{"formula": "Cd₂Zn₄S₅Se", "sg": "Cm", "case": "neutral V_Cd (next to 2 S and 2 Se), 36-atom cell", "xc": "LDA", "remark": "doubtful: the result may owe much to the strain of another method's geometry", "computed largest spacing between adjacent energy levels near the Fermi level [eV]": 0.738, "computed E_gap (HOMO-LUMO) [eV]": 0.738}
{"formula": "NiSi2", "sg": "Fm-3m", "case": "Ti substituting for Si, 1 in 16", "xc": "SCAN", "electronic density of states near the Fermi level (within about 0.4 eV) [states/eV per atom]": 0.288}